{"compound": "NiAuTe2", "space_group": "R-3m", "method": "r²SCAN+rVV10", "main component V_zz of the EFG tensor at Au [×10²¹ V/m²]": -38.6, "electric field gradient asymmetry η at the gold nucleus": 0.00}
{"compound": "tetragonal intermetallic ZrIr₄Sn₆", "space_group": "No. 121", "method": "r2SCAN", "main component V_zz of the EFG tensor at Ir [×10²¹ V/m²]": -5.49, "electric field gradient asymmetry η at the iridium nucleus": 0.25}
{"compound": "orthorhombic intermetallic Co₃Pt", "space_group": "No. 25", "method": "r2SCAN", "main component V_zz of the EFG tensor at Pt [×10²¹ V/m²]": -5.11, "electric field gradient asymmetry η at the platinum nucleus": 0.07}
{"compound": "orthorhombic intermetallic VMoRuPt", "space_group": "No. 47", "method": "r2SCAN", "main component V_zz of the EFG tensor at Pt [×10²¹ V/m²]": -5.43, "electric field gradient asymmetry η at the platinum nucleus": 0.33}
{"compound": "tetragonal intermetallic V₂Ir₉Pt", "space_group": "No. 123", "method": "r2SCAN", "main component V_zz of the EFG tensor at Pt [×10²¹ V/m²]": 5.63, "electric field gradient asymmetry η at the platinum nucleus": 0.00}
{"compound": "LaIrBN", "space_group": "P4/nmm", "method": "r2SCAN", "main component V_zz of the EFG tensor at Ir [×10²¹ V/m²]": 55.0, "electric field gradient asymmetry η at the iridium nucleus": 0.00}
{"compound": "orthorhombic intermetallic Y₅Rh₂Au₂", "space_group": "No. 64", "method": "r2SCAN", "main component V_zz of the EFG tensor at Au [×10²¹ V/m²]": -17.0, "electric field gradient asymmetry η at the gold nucleus": 0.24, "Au quadrupolar coupling magnitude [MHz]": 224, "frequency of the uppermost Au NQR line [MHz]": 113}
{"compound": "rhombohedral Ba₄NiOs₂O₁₂ (barium nickel osmium oxide)", "space_group": "No. 166", "method": "r²SCAN+U", "main component V_zz of the EFG tensor at Os [×10²¹ V/m²]": -5.63, "electric field gradient asymmetry η at the osmium nucleus": 0.00}
{"compound": "Pd3Pt2Cu6", "space_group": "R-3m", "method": "r2SCAN", "main component V_zz of the EFG tensor at Pt [×10²¹ V/m²]": 4.06, "electric field gradient asymmetry η at the platinum nucleus": 0.00}
{"compound": "tetragonal SrPtZnSi₂ (strontium platinum zinc silicide)", "space_group": "No. 119", "method": "r2SCAN", "main component V_zz of the EFG tensor at Sr [×10²¹ V/m²]": -0.18, "main component V_zz of the EFG tensor at Pt [×10²¹ V/m²]": -5.93, "electric field gradient asymmetry η at the platinum nucleus": 0.00}
{"compound": "tetragonal La₂IrZnC (lanthanum iridium zinc carbide)", "space_group": "No. 123", "method": "r2SCAN", "main component V_zz of the EFG tensor at Ir [×10²¹ V/m²]": -69.8, "electric field gradient asymmetry η at the iridium nucleus": 0.00}
{"compound": "orthorhombic intermetallic BaIrIn₃", "space_group": "No. 62", "method": "r2SCAN", "main component V_zz of the EFG tensor at Ir [×10²¹ V/m²]": -2.02, "electric field gradient asymmetry η at the iridium nucleus": 0.73}
{"compound": "monoclinic Pd₄AuAs (palladium gold arsenide)", "space_group": "No. 12", "method": "r2SCAN", "main component V_zz of the EFG tensor at Au [×10²¹ V/m²]": 11.0, "electric field gradient asymmetry η at the gold nucleus": 0.79, "Au quadrupolar coupling magnitude [MHz]": 146, "frequency of the uppermost Au NQR line [MHz]": 80.3}
{"compound": "orthorhombic intermetallic ScNiRhIr", "space_group": "No. 47", "method": "r2SCAN", "main component V_zz of the EFG tensor at Ir [×10²¹ V/m²]": -13.1, "electric field gradient asymmetry η at the iridium nucleus": 0.29}
{"compound": "tetragonal BaSnAs₂ (barium tin arsenide)", "space_group": "No. 140", "method": "r²SCAN+rVV10", "main component V_zz of the EFG tensor at Sn [×10²¹ V/m²]": -1.56, "electric field gradient asymmetry η at the tin nucleus": 0.00}
{"compound": "rhombohedral K₂Cu₂IrO₆ (potassium copper iridium oxide)", "space_group": "No. 166", "method": "r²SCAN+U", "main component V_zz of the EFG tensor at Ir [×10²¹ V/m²]": -19.2, "electric field gradient asymmetry η at the iridium nucleus": 0.00, "Ir quadrupolar coupling magnitude [MHz]": 378, "frequency of the uppermost Ir NQR line [MHz]": 189}
{"compound": "orthorhombic intermetallic LaPt₂Ga₅", "space_group": "No. 71", "method": "r2SCAN", "main component V_zz of the EFG tensor at Pt [×10²¹ V/m²]": -3.75, "electric field gradient asymmetry η at the platinum nucleus": 0.91}
{"compound": "AuI3", "space_group": "P-1", "method": "r²SCAN+rVV10", "main component V_zz of the EFG tensor at Au [×10²¹ V/m²]": -4.69, "electric field gradient asymmetry η at the gold nucleus": 0.65, "Au quadrupolar coupling magnitude [MHz]": 62.1, "frequency of the uppermost Au NQR line [MHz]": 33.1}
{"compound": "HfZr2AuN", "space_group": "P4/mmm", "method": "r2SCAN", "main component V_zz of the EFG tensor at Hf [×10²¹ V/m²]": -35.3, "Hf quadrupolar coupling magnitude [MHz]": 2876, "frequency of the uppermost Hf NQR line [MHz]": 616}
{"compound": "hexagonal AuPoRb₃", "space_group": "No. 176", "method": "r²SCAN+rVV10", "main component V_zz of the EFG tensor at Au [×10²¹ V/m²]": -47.2, "electric field gradient asymmetry η at the gold nucleus": 0.00}
{"compound": "BaPt2In", "space_group": "P63/mmc", "method": "r2SCAN", "main component V_zz of the EFG tensor at Pt [×10²¹ V/m²]": 23.3, "electric field gradient asymmetry η at the platinum nucleus": 0.00}
{"compound": "cubic CaAu₄As (calcium gold arsenide)", "space_group": "No. 216", "method": "r2SCAN", "main component V_zz of the EFG tensor at Au [×10²¹ V/m²]": -28.6, "electric field gradient asymmetry η at the gold nucleus": 0.00, "Au quadrupolar coupling magnitude [MHz]": 378, "frequency of the uppermost Au NQR line [MHz]": 189}
{"compound": "orthorhombic intermetallic La₂PtSn", "space_group": "No. 38", "method": "r2SCAN", "main component V_zz of the EFG tensor at Pt [×10²¹ V/m²]": 29.5, "electric field gradient asymmetry η at the platinum nucleus": 0.17}
{"compound": "rhombohedral intermetallic La₂Au₆Al₃", "space_group": "No. 167", "method": "r2SCAN", "main component V_zz of the EFG tensor at Au [×10²¹ V/m²]": 15.7, "electric field gradient asymmetry η at the gold nucleus": 0.70}